Computed values

Q: What does r²SCAN give for calcium sulphite (P2$_1$/c)?
A: The formation energy is -2.31 eV per atom.
In experiments on CaSO3 (phase not stated), the formation enthalpy is -1159.4 kJ/mol (298 K).